DFT results

r2SCAN meta-GGA run on Mo₃O₈Zn₂ in P6₃mc, (101̄3) surface (remark: may be polar) finished: γ_surf = 1.34 J/m2
G0W0@r2SCAN run on BiIO₃Te in P2₁/c finished: calculated electronic energy gap Eg in the G0W0 approximation = 3.95 eV
r2SCAN+U+rVV10 run on MnO₅Se in C2/c finished: calculated Eg = 0.92 eV
DD-r2SCANH with spin-orbit coupling run on CuLuSe₂ in Pnma finished: offset of the lowest direct gap above the band gap computed with DD-r²SCANH = 0.06 eV
r2SCAN+rVV10 run on AgRh₂Te₄ in C2/m finished: V/N = 24.1 Å³/atom
r2SCAN meta-GGA run on Co₂Ni in P3̄m1 finished: V/N = 10.6 Å³/atom
r2SCAN meta-GGA run on AsPd₆S in P2₁/c, (001) surface (remark: on (001), next to Pd) finished: H₂ dissociation barrier relative to the adsorbed molecule at the r2SCAN level = 0.37 eV, r2SCAN dissociative adsorption energy of H₂ (adjacent fragments) = -0.18 eV, energy of the H₂ dissociation transition state with the r2SCAN functional = -0.02 eV
HSE06 hybrid DFT run on ordered Mg₀.₇Zn₀.₃O in P6̄m2 finished: magnetic moment per atom = 0.00 μB/atom
HSE06 hybrid DFT run on BaCuP in P2₁3 finished: calculated min. direct gap = 1.73 eV
r2SCAN+D4 run on Se₉Ta₄ in P3m1, without spin polarization finished: formation energy per atom = -0.78 eV atom⁻¹
r2SCAN meta-GGA run on AgCd₃Te₄ in I4̄2m, (103) surface, slab: large finished: H adsorption energy (r2SCAN) = 0.09 eV, DFT-r2SCAN OOH adsorption energy = 4.09 eV, ΔE(H*) − ΔE(OOH*) computed with r2SCAN = -4.00 eV
r2SCAN meta-GGA run on ordered Mg₀.₉₃₇₅Zn₀.₀₆₂₅S in Cmm2 finished: bulk modulus B = 61 GPa
r2SCAN meta-GGA run on CsAgTe in P213 finished: V/N = 38.0 Å³/atom
r2SCANh run on B₁₅Cu₁₆ReS₃₂ in P4̄ finished: calculated Eg = 1.52 eV
r2SCAN+rVV10 run on antiperovskite InNNi₃ finished: formation energy per atom = -0.17 eV atom⁻¹
r2SCAN meta-GGA run on BaHf₆N₉ in P1̄, (221) surface finished: γ_surf = 1.20 J/m2